Simulation summary

According to HSE06 hybrid DFT, cubic CuMgPdZn [F-43m] has a density of states within about 0.2 eV of the Fermi level of 0.268 states/eV per atom and a mean Fermi velocity of 12.75 10⁵ m/s.